Computed values

tetragonal RhFeBaP2 in I-4m2
functional: r2SCAN meta-GGA
density of states within about 0.2 eV of the Fermi level: 0.364 states/eV per atom

orthorhombic Al3AsSb2 in Imm2, at 4.5 GPa
functional: MGGAC
computed smallest direct gap: 1.742 eV

rhombohedral TiSi4C5 in R3m
functional: HISS
computed smallest direct gap: 2.671 eV

W2Mo4C5Si in P3m1
functional: PET-OMat-S (machine-learned potential)
lowest optical phonon at the zone centre (negative if imaginary): 70.92 cm⁻¹

cubic NbAlO4 in F-43m
functional: DFT (PBEsol)
shear modulus (Hill average): 20.67 GPa
Young's modulus (Hill average): 57.86 GPa
elastic constant C11: 113.9 GPa
elastic constant C12: 87.37 GPa
elastic constant C44: 27.83 GPa

rhombohedral Zr3N2 in R-3m
functional: r2SCAN meta-GGA
lowest optical phonon at the zone centre (negative if imaginary): 101.1 cm⁻¹

rhombohedral ZnHgSSe in R3m
functional: GW (G0W0 from r²SCAN)
computed band gap: 0.52 eV

Lu2SbTe in P4/mmm
functional: DFT (PBEsol)
formation energy: -1.11 eV per atom